Computed values

Ta5Fe (Cmmm, No. 65), spins antiparallel between neighbouring (001) planes by DFT (PBEsol) -> cell volume per atom 16.4 Å^3/atom